- TaPt10Cu4 (space group I4/m), slab: large: RPBE (remark: +0.62 eV on another face) RPBE adsorption energy of O relative to that of OH 0.86 eV